First-principles data

## hafnium oxide (HfO₂) (space group Pca2₁), Ta_Hf, charge 0, spin 1/2, about C1 symmetry, nucleus: O with 3 Hf at 2.03 to 2.14 Å, 3.47 Å from the atom with the most spin
HSE06 results
remark: the electron may be partly the host's own
isotropic hyperfine interaction with the oxygen-17 nucleus: -6.04 MHz
anisotropic ¹⁷O hyperfine coupling constant b (A∥ = a + 2b): -0.95 MHz
eQV_zz/h at the ¹⁷O nucleus: 1.83 MHz
η: 0.54
integrated spin magnetization in the atom's Voronoi volume: 0.010 electrons
atomic s spin population ρs (PAW sphere): 0.001 electrons

## monoclinic zirconia (space group P2₁/c), (V_O + Sr_Zr) complex, charge +1, spin 1/2, on the O site with 3 Zr at a mean 2.09 Å, about C1 symmetry, nucleus: O with 3 Zr at 2.10 to 2.19 Å, 1 O at 2.24 Å and 1 Sr at 2.40 Å, 2.24 Å from the atom with the most spin
r2SCAN on HSE06 geometries results
remark: this charge is never the stable one; in a test radical the isotropic part was over 25% off the all-electron value
isotropic hyperfine interaction with the oxygen-17 nucleus: -41.3 MHz
anisotropic ¹⁷O hyperfine coupling constant b (A∥ = a + 2b): -35.8 MHz

## alpha-Al2O3 (space group R-3c), Be on Al's site, charge +2, spin 3/2, about C3 symmetry, nucleus: O with 3 Al at 1.89 to 2.00 Å, with the most spin, mean of 3 alike
DD-PBE0 on HSE06 geometries results
isotropic hyperfine interaction with the oxygen-17 nucleus: -20.4 MHz
anisotropic ¹⁷O hyperfine coupling constant b (A∥ = a + 2b): -41.6 MHz
eQV_zz/h at the ¹⁷O nucleus: -13.2 MHz
integrated spin magnetization in the atom's Voronoi volume: 0.822 electrons